Computed values

crystal & case & functional & remark & most-stable-site segregation energy, bulk RuAl same-site reference, negative when bound [eV] \\
\hline
substitutional Ru on the Al site at the Σ7(321)[-111] symmetric tilt grain boundary in CsCl-type RuAl & solute coverage of 1.0 nm⁻² & PBEsol & not checked against measurements & -0.67 \\